Simulation summary

diffusion of the pair of substitutional Ag and a vacancy on Ni sites in bulk CsCl-type NiAl was studied in r²SCAN (remark: not checked against measurements), where its barrier to migration equals 2.73 eV.
the second transition state in the aqueous oxidation of the Ge-Si bond of GeH(SiH3)(OH)-SiH3 (a cluster model of SiGe) by H2O2 with HCl (3 further explicit waters, etchant at 1 mol/L, its parts already together, multistep oxidation; at this point: Ge-Si breaks) was studied in ωB97M-V/SMD//B3LYP-D4, where its Wiberg bond order between the central Ge and the leaving Si equals 0.67, its intrinsic atomic orbital partial charge on the central germanium atom equals 0.31 e and its IAO partial charge of the leaving silicon atom equals 0.72 e.
Within r2SCAN+rVV10, a short-circuited metal-insulator-metal stack of Rh(110), monoclinic P21/c ZrO$_2$(001) and Rh(110) (8 cation planes thick, clamped to the polar phase's lattice, twofold axis a along the polar phase's long axis, fcc Rh strained to fit the film, abrupt single-domain model, at the narrower of its two interfaces) (remark: not checked against measurements) is found to have a number of contacts per unit area between film O and electrode Rh atoms of 8.8 per nm², a length of the shortest contact between oxygen in the film and rhodium in the electrode of 1.97 Å, an average O–Rh contact length (O in the film, Rh in the electrode) of 2.12 Å, a number of contacts per unit area between film Zr and electrode Rh atoms of 21.3 per nm², a length of the shortest contact between zirconium in the film and rhodium in the electrode of 2.80 Å and an average Zr–Rh contact length (Zr in the film, Rh in the electrode) of 3.28 Å.
N at the Cu(111)/α-quartz SiO$_2$(0001) coincidence interface with O-terminated SiO$_2$ (one solute atom per 0.66 nm², matched at 4:1 surface cells, rotated by 0°, SiO2 strained by 2.8% and 2.8%) was studied in PBEsol (remark: the same calculation in r2SCAN missed its lab check; an idealized interface, with no sites tried inside the SiO2; the fracture surfaces are metastable; the conductor would break within itself first; the bare oxygen-rich face may have a lower form), where its Rice-Wang change in work of separation per solute atom, solute on the Cu fracture surface (negative if embrittling) equals -0.86 eV.
O$_3$* → O$_2$* + O* on Cp-precovered Rh(211) (1.7 Cp/nm²) (1.78 nm² cell) was studied in optB88-vdW//rev-vdW-DF2 (remark: the same calculation in rev-vdW-DF2 missed its lab check on clean surfaces' barriers; the search may have missed a lower arrangement of the layer; no saddle was found on the path), where its peak energy of the proposed reaction pathway with respect to the gaseous reactant equals -3.35 eV.
an adsorbed Pt monomer at a type-B step (triangular microfacet) on Au(111) was studied in r2SCAN+rVV10 (remark: this method missed its lab check on metal adatoms; the adatom is metastable, as it's lower once it enters or rearranges the surface), where its adsorption energy at the base of the step, with respect to an isolated atom (negative means binding) equals -5.047 eV.
H$_2$O$_2$ adsorbed on bare wurtzite-phase ZnO(10$\bar{1}$0) (coverage 0.75 per nm², intact) was studied in RPBE-D3//r2SCAN+rVV10, where its adsorption energy E$_{ads}$ (negative = exothermic) equals -1.49 eV.
Within harmonic transition-state theory on rev-vdW-DF2, CC(O)O* dissociation into CO$_2$* and C* on Pt(111) (remark: this method missed its lab check on barriers) is found to have a log10 of the forward rate constant in s⁻¹ at 200 °C of 9.7, a log10 of the forward rate constant in s⁻¹ at 300 °C of 10.5, a log10 of the forward rate constant in s⁻¹ at 400 °C of 11.1 and a log10 of the reverse rate coefficient in s⁻¹ per surface site at 300 °C, for unit coverages of the reacting species of 2.4.
Within r2SCAN+rVV10, the reaction SiH2Cl* + H* → SiH2* + HCl(g) (elimination from an adsorbed fragment; the group's Cl leaves with the other site's H) at two bonded surface atoms (Si-SiH2Cl and C-H) on otherwise hydrogen-covered (11$\bar{2}$0) face of 4H-SiC (1.07 nm² cell) (remark: not checked against measurements; the reference surface relaxed to a lower form) is found to have a reaction energy to the separated products of 3.07 eV, a surface reaction energy before desorption of the gaseous product of 2.86 eV and a volatile by-product desorption energy of 0.21 eV.
An O atom (bonded to 2 Si at 1.61 to 1.62 Å with an angle of 136°; 2.2 Å from the defect's centre; 2.2 Å into the amorphous SiO2 from the interface at the C face (000-1) of 4H-SiC) at an O vacancy (charge 0; 3.4 Å into the amorphous SiO2 from the interface at the C face (000-1) of 4H-SiC) in a stack of SiO$_2$ (nitrided) on SiC (4H polytype, polar planes) was studied in r2SCAN ΔSCF on HSE06 geometries (remark: atoms' shifts narrowly missed their lab check; one small model of the interface), where its ΔE$_B$(O 1s) relative to the same atom in the defect-free system equals 0.03 eV.
Within r²SCAN, N incorporated on the S sublattice in cubic ZnS (charge -1, Td symmetry, local vibrational mode: the highest of 2, 3-fold degenerate) is found to have a harmonic frequency ω of 568 cm⁻¹, a harmonic wavenumber for a supercell of 64 lattice sites with single-k-point sampling of 565 cm⁻¹ and a harmonic LVM frequency (defect nitrogen as ¹⁵N instead of ¹⁴N) of 550 cm⁻¹.
An O atom (bonded to 1 In and 3 Zn; 2.68 Å from the defect) at interstitial H (charge +1; as a hydroxyl; nearest metals Zn at 2.2 Å, Zn at 2.5 Å, In at 2.6 Å, In at 2.6 Å and In at 2.8 Å) in a-In-Zn-O (cation ratio In:Zn = 1:2) was studied in LAK on r2SCAN geometries (remark: such values missed their lab check; a learned potential made the glass), where its ¹⁷O QCC (C_Q) equals 3.70 MHz.
AlAs (#216) (in compression along [110], other stresses relaxed) was studied in r²SCAN (remark: past the first instability in r2SCAN), where its lateral strain in the [001] direction at 14% axial compression equals 5.7 %, its lateral strain in the [001] direction at 16% axial compression equals 6.0 %, its lateral strain in the [001] direction at 18% axial compression equals 5.9 %, its lateral strain in the [001] direction at 19% axial compression equals 5.5 % and its lateral strain in the [001] direction at 20% axial compression equals 5.2 %.
K on In's site in InAl3P4 (P-43m) (an ordered alloy) was studied in r²SCAN (remark: this charge state isn't settled), where its distance between K and its nearest neighbor P in the +1 charge state equals 2.84 Å and its off-center displacement of K (charge state +1) equals 0.61 Å.
An O atom (bonded to 1 Ga and 3 Zn; 2.71 Å from the defect) at an O vacancy holding one H (charge +1; as H on metal; the missing O was bonded to 4 Zn; nearest metals Zn at 1.9 Å, Zn at 2.0 Å, Zn at 2.0 Å, Zn at 2.4 Å and Zn at 3.1 Å) in amorphous Ga-Zn oxide (Ga:Zn = 1:5) was studied in r²SCAN (remark: not checked against measurements; a learned potential made the glass; without the cell's charged background, about 0.2 eV higher per unit of positive charge; with the core hole its sign may differ), where its O 1s binding energy shift in the initial-state approximation, relative to the O mean in the pristine film equals -0.14 eV and its O 1s binding energy shift in the initial-state approximation, relative to the same atom without the defect equals -0.10 eV.
Vacancy-mediated Ge diffusion on the N sublattice in TiTaN$_2$ (#141) (an ordered alloy) was studied in optB86b-vdW on r2SCAN geometries (remark: not checked against measurements; activation energies built on it missed their lab check), where its E$_m$ in the (001) plane equals 2.80 eV, its E$_m$ (3D), upper bound equals 2.80 eV and its energy of the highest solute–vacancy exchange transition state above the lowest-energy solute–vacancy pair equals 2.89 eV.
Within PBEsol, copper at the Σ19 (331)[1$\bar{1}$0] symmetric tilt grain boundary in face-centered cubic aluminum (one solute atom per 0.87 nm²) (remark: only its sign in r2SCAN was checked against measurements) is found to have a Rice-Wang ΔW$_{sep}$ per solute, most favorable free-surface site on either side of the fracture (< 0 embrittling) of 0.28 eV.
The complex formed by Mg incorporated on the Al sublattice and a H interstitial in alpha-Al$_2$O$_3$ (#167) (net spin 0 μB at charge 0 and 1 μB at charge -1, in a metastable form at charge 0) was studied in r²SCAN (remark: one charge is never the lowest (negative U)), where its total mass-weighted distortion ΔQ (0/-1) equals 2.23 amu^½ Å and its largest single-atom relaxation between charge states 0 and -1 equals 1.02 Å.
A surface Zr atom (bonded to 6 O, and to N of the adsorbate; 0.8 Å below the adsorbate-free surface's top heavy atom; one of 2 alike) beside intact adsorbed Ta(NMe2)5 on pristine monoclinic ZrO$_2$($\bar{1}$11) (coverage 0.75 per nm²) was studied in r2SCAN ΔSCF on r2SCAN+rVV10 geometries (remark: its lab check passed, but had no case like this; partly dissociated, with a bond stretched by over 18%; its calibration, in a metal, may not carry over; less sure for a transition metal in a compound), where its Zr 3d5/2 core ionization energy (relative to the vacuum level of the surface with no adsorbate, calibrated using one experimental peak) equals 186.57 eV.
A C atom (in C2H6N; bonded to 3 H and N; one of 2 alike) of the adsorbed product of the step SiMe2(NMe2)2 → SiMe2(NMe2)* + NMe2* on bare, unpassivated (100) TiN (coverage 0.86 per nm²) was studied in r2SCAN ΔSCF on r2SCAN+rVV10 geometries (remark: not checked against measurements; the product may have lower forms), where its initial-state part of the C 1s shift (relative to C bonded to 3 H and N in gaseous SiMe2(NMe2)2, after adding the adsorbate-free surface's work function) equals -0.13 eV.
single-layer ZrS$_2$ stacked on polar single-layer In$_2$Te$_3$ with the α-In$_2$Se$_3$ structure (2×2 on √3×√3 cells, rotated by 30°, the polar layer strained to fit, the polar layer's dipole towards ZrS2, which lies on its fourfold side) was studied in r2SCAN+rVV10 (remark: not checked against measurements; rough, as the gap is nearly or fully closed), where its E$_{VBM}$(ZrS$_2$) − E$_{VBM}$(polar layer) equals -1.528 eV, its valence-band maximum (VBM) energy of ZrS$_2$ aligned to the vacuum beneath the polar layer equals -7.173 eV, its conduction band offset ΔE$_c$ (ZrS$_2$ minus polar layer) equals -0.907 eV and its energy of the ZrS$_2$ conduction band bottom minus the vacuum energy under the polar layer equals -5.661 eV.
Within r2SCAN+rVV10, octafluorocyclobutane adsorbed on Ge(100)-(2×1), with one OH and one H on each dimer, and every OH on the same side of the row (coverage 0.78 per nm², intact) is found to have a total Bader charge summed over the adsorbate atoms, net of nuclear charge of -0.04 e and a VL shift upon adsorption of 0.02 eV.
Within optB86b-vdW on r2SCAN geometries, a Mo interstitial in IrO$_2$ (#136) (remark: not checked against measurements) is found to have an E$_{sol}$(Mo) vs. bulk Mo of 2.40 eV.
Within HSE06, the complex formed by Sr incorporated on the Hf sublattice and Sr incorporated on the Hf sublattice in polar orthorhombic HfO$_2$ (#29) (charge 0, spin 1, about C1 symmetry, nucleus: O with 1 O at 2.07 Å, 2 Hf at 2.10 to 2.11 Å and 1 Sr at 2.32 Å, with the most spin) (remark: the electron may be partly the host's own) is found to have a principal component of A(¹⁷O) with the smallest absolute value of 19.9 MHz, an oxygen-17 hyperfine interaction tensor eigenvalue with the middle absolute value of 20.2 MHz, a ¹⁷O HFC principal value A$_{ii}$ (greatest in magnitude) of -128 MHz and a core-polarisation term of the isotropic ¹⁷O HFCC of 42.6 MHz.
Within ωB97X-D3(BJ), the transition state of the gas-phase protolysis MoHCl3 + H2 → MoH2Cl2 + HCl (triplet path) is found to have an imaginary-mode wavenumber (magnitude) of 599 cm⁻¹, a length of the additional Mo-H bond between the two reactants of 1.99 Å, a Mo-H Mayer bond order (extra bond between the reactants) of 0.19, a Hirshfeld partial charge summed over the first reactant's atoms of -0.02 e and a spin density summed over the first reactant's atoms of 1.97.
Within r2SCAN+rVV10, a shorted capacitor of tetragonal (P4mm) PbTiO3 (001) between Pt(001) electrodes (17 cation planes thick, ending in PbO, fcc Pt strained to fit the film, abrupt single-domain model, with Ba in place of all the outermost cations at its top interface, polarized toward the top interface) (remark: not checked against measurements; carriers spilled into the film in r2SCAN+rVV10, so barriers and fields reflect a pinned band edge, not the interface) is found to have an out-of-plane polarization at the film center normalized to the bulk value of 78 %.
Within r2SCAN+rVV10, an antiparallel bilayer of H-WTe2 on ZrS2 sliding from AbC AcA to AbC BaB stacking (sites lettered from the bottom, anions in capitals, strained to a common lattice) (remark: not checked against measurements; rough, as the gap is nearly or fully closed) is found to have a change in the vacuum-to-vacuum electric potential difference, top minus bottom of -1.4 mV, an out-of-plane 2D switchable polarisation (magnitude of ΔP$_z$/2) of 0.006 pC/m, an interlayer binding energy (in AbC AcA stacking) of 20.56 meV/Å², a sliding barrier (out of AbC AcA stacking) of 31.79 meV per unit cell, a sliding barrier per area (out of AbC AcA stacking) of 2.827 meV/Å² and an interlayer sliding barrier, starting from the AbC BaB stacking of 3.10 meV per unit cell.
Nb$_3$B$_4$ (#71) was studied in HSE06 (remark: not checked against measurements), where its ρ₀λ product along a (constant mean free path approximation) equals 8.86 ×10⁻¹⁶ Ω m², its ρ₀λ product along b (constant mean free path approximation) equals 11.1 ×10⁻¹⁶ Ω m², its ρ₀λ product along c (constant mean free path approximation) equals 12.8 ×10⁻¹⁶ Ω m² and its orientation-averaged ρ₀λ figure of merit in the constant-mean-free-path approximation equals 10.7 ×10⁻¹⁶ Ω m².
the reaction SiH$_2$Br$_2$* → SiH$_2$Br* + Br* on Si-terminated ZrSi$_2$(021) (axes c < a < b) was studied in rev-vdW-DF2 (remark: not checked against measurements), where its energy change of the surface reaction, each species adsorbed on its own equals -1.69 eV.
a 2-atom Co cluster on monolayer MoTe2 (lowest flat-lying form) was studied in r2SCAN+rVV10 (remark: the flat form isn't level), where its shortest Co-Co bond length in the cluster equals 2.34 Å, its shortest adsorbate–Te(surface) distance equals 2.35 Å, its cluster net charge from Bader analysis equals 0.21 e, its cluster-projected net spin moment, Hirshfeld scheme equals 1.4 μB and its cluster–support adhesion energy, E$_{adh}$ (gas-phase cluster fixed in the adsorbed geometry as reference, positive for binding) equals 2.39 eV.
the aqueous oxidation of the Si-Si bond of SiF-Si at a corner of a ten-atom cage cut from silicon and capped with H, as on a (111) face (a cluster model of silicon) by H2SO5 (3 further explicit waters, etchant at 1 mol/L, its parts already together, one-step oxidation) was studied in LC-ωPBE-D3(BJ)/SMD//B3LYP-D4 (remark: this method missed its lab check), where its activation free energy at 25 °C (largest rise from the reactants or any earlier minimum) equals 128.1 kJ mol⁻¹ and its base-10 logarithm of the per-bond Eyring rate in s⁻¹ at 25 °C and a pre-associated etchant concentration of 1 mol L⁻¹ equals -9.6.
Within LAK on r2SCAN geometries, an O atom (bonded to 2 Ga and 1 Zn; 2.67 Å from the defect) at an O vacancy (charge +2; the missing O was bonded to 2 Ga and 1 Zn; nearest metals Zn at 1.5 Å, Ga at 2.1 Å, Ga at 2.9 Å, Zn at 3.1 Å and Ga at 3.3 Å) in amorphous Ga-Zn oxide (Ga:Zn = 1:1) (remark: such values missed their lab check; a learned potential made the glass; includes a lasting rearrangement of the glass) is found to have a ¹⁷O QCC (C_Q) of 4.54 MHz.